Simulation summary

## Au2 Sn1 Sr1 Zn1 (F222), ordered F222 structure
r2SCAN meta-GGA results
E_f: -0.55 eV atom⁻¹

## Cu2 Hg1 S4 Si1 (I-42m)
r2SCAN meta-GGA results
E_f: -0.50 eV atom⁻¹